Computed values

transition-state theory with Eckart tunneling on ωB97M-V//ωB97X-D3(BJ) predicts that the gas-phase abstraction Ni(tmeda)Cl2 + H → Ni(tmeda)Cl + HCl (tmeda: tetramethylethylenediamine) (remark: not checked against measurements; in ωB97M-V at 300 °C it's limited by collisions, so only an upper bound; overstated, as the saddle lies below the reactants) has a common logarithm of the high-pressure limiting rate coefficient in cm³ molecule⁻¹ s⁻¹ at 100 °C of -8.7, a common logarithm of the high-pressure limiting rate coefficient in cm³ molecule⁻¹ s⁻¹ at 200 °C of -8.6, a common logarithm of the high-pressure limiting rate coefficient in cm³ molecule⁻¹ s⁻¹ at 300 °C of -8.6 and a common logarithm of the high-pressure limiting rate coefficient in cm³ molecule⁻¹ s⁻¹ at 400 °C of -8.5. transition-state theory with Eckart tunneling on r2SCAN-D4//ωB97X-D3(BJ) gives the gas-phase silylation Ni(CH2CHCH2)Cp + Si2H6 → Ni(SiH3)Cp + SiH3CH2CHCH2 (remark: not checked against measurements; needs a change of spin, so may be far slower) a log10 of the high-pressure-limit rate constant (cm³ molecule⁻¹ s⁻¹) for the singlet pathway at 100 °C of -22.7, a log10 of the high-pressure-limit rate constant (cm³ molecule⁻¹ s⁻¹) for the singlet pathway at 200 °C of -21.0, a log10 of the high-pressure-limit rate constant (cm³ molecule⁻¹ s⁻¹) for the singlet pathway at 300 °C of -19.8 and a log10 of the high-pressure-limit rate constant (cm³ molecule⁻¹ s⁻¹) for the singlet pathway at 400 °C of -19.0. transition-state theory with Eckart tunneling on PW6B95-D3(BJ)//ωB97X-D3(BJ) gives the gas-phase protolysis Ni(CH2CHCH2)Cp + N2H4 → Ni(CH2CHCH2)(NH2NH) + CpH (remark: the same calculation in ωB97M-V missed its lab check on rates) a common logarithm of the high-pressure limiting rate coefficient in cm³ molecule⁻¹ s⁻¹ at 100 °C of -30.3, a common logarithm of the high-pressure limiting rate coefficient in cm³ molecule⁻¹ s⁻¹ at 200 °C of -26.9, a common logarithm of the high-pressure limiting rate coefficient in cm³ molecule⁻¹ s⁻¹ at 300 °C of -24.7 and a common logarithm of the high-pressure limiting rate coefficient in cm³ molecule⁻¹ s⁻¹ at 400 °C of -23.1. transition-state theory with Eckart tunneling on CCSD(T)//ωB97X-D3(BJ) predicts that the gas-phase ligand exchange ScCl3 + SiH2Cl2 → ScHCl2 + SiHCl3 (remark: not checked against measurements; in ωB97M-V at 300 °C it's limited by the products' separation, so only an upper bound; its basis overbinds saddles with such heavy atoms, so the barrier is probably too low) has a common logarithm of the high-pressure limiting rate coefficient in cm³ molecule⁻¹ s⁻¹ at 100 °C of -27.7, a common logarithm of the high-pressure limiting rate coefficient in cm³ molecule⁻¹ s⁻¹ at 200 °C of -23.6, a common logarithm of the high-pressure limiting rate coefficient in cm³ molecule⁻¹ s⁻¹ at 300 °C of -21.0 and a common logarithm of the high-pressure limiting rate coefficient in cm³ molecule⁻¹ s⁻¹ at 400 °C of -19.2. transition-state theory with Eckart tunneling on ωB97M-V//ωB97X-D3(BJ) gives the gas-phase oxidative addition Ir(acac)(CO) + CH3CH2I → Ir(C2H5)(acac)I(CO) (acac: acetylacetonate) (remark: this method missed its lab check on rates; overstated, as the saddle lies below the reactants; may be far slower at low pressure; backside and radical paths weren't searched) a common logarithm of the high-pressure limiting rate coefficient in cm³ molecule⁻¹ s⁻¹ at 100 °C of -9.7, a common logarithm of the high-pressure limiting rate coefficient in cm³ molecule⁻¹ s⁻¹ at 200 °C of -10.4, a common logarithm of the high-pressure limiting rate coefficient in cm³ molecule⁻¹ s⁻¹ at 300 °C of -11.2 and a common logarithm of the high-pressure limiting rate coefficient in cm³ molecule⁻¹ s⁻¹ at 400 °C of -11.8. transition-state theory with Eckart tunneling on r2SCAN-D4//ωB97X-D3(BJ) predicts that the gas-phase abstraction SiH2I2 + SiH3 → SiH2I + SiH3I has a common logarithm of the high-pressure limiting rate coefficient in cm³ molecule⁻¹ s⁻¹ at 100 °C of -16.0, a common logarithm of the high-pressure limiting rate coefficient in cm³ molecule⁻¹ s⁻¹ at 200 °C of -15.5, a common logarithm of the high-pressure limiting rate coefficient in cm³ molecule⁻¹ s⁻¹ at 300 °C of -15.1 and a common logarithm of the high-pressure limiting rate coefficient in cm³ molecule⁻¹ s⁻¹ at 400 °C of -14.8. transition-state theory with Eckart tunneling on PW6B95-D3(BJ)//ωB97X-D3(BJ) predicts that the gas-phase oxidative addition Ir(acac)(CO) + CH4 → IrH(acac)(CH3)(CO) (acac: acetylacetonate) (remark: the same calculation in ωB97M-V missed its lab check on rates; in ωB97M-V at 300 °C it's limited by collisions, so only an upper bound; overstated, as the saddle lies below the reactants; may be far slower at low pressure) has a common logarithm of the high-pressure limiting rate coefficient in cm³ molecule⁻¹ s⁻¹ at 100 °C of -9.2, a common logarithm of the high-pressure limiting rate coefficient in cm³ molecule⁻¹ s⁻¹ at 200 °C of -9.2, a common logarithm of the high-pressure limiting rate coefficient in cm³ molecule⁻¹ s⁻¹ at 300 °C of -9.2 and a common logarithm of the high-pressure limiting rate coefficient in cm³ molecule⁻¹ s⁻¹ at 400 °C of -9.1. transition-state theory with Eckart tunneling on PW6B95-D3(BJ)//ωB97X-D3(BJ) gives the gas-phase abstraction TaF5 + SiH3 → TaF4 + SiH3F (remark: not checked against measurements; strong spin-orbit coupling is left out) a common logarithm of the high-pressure limiting rate coefficient in cm³ molecule⁻¹ s⁻¹ at 100 °C of -13.9, a common logarithm of the high-pressure limiting rate coefficient in cm³ molecule⁻¹ s⁻¹ at 200 °C of -13.8, a common logarithm of the high-pressure limiting rate coefficient in cm³ molecule⁻¹ s⁻¹ at 300 °C of -13.7 and a common logarithm of the high-pressure limiting rate coefficient in cm³ molecule⁻¹ s⁻¹ at 400 °C of -13.6.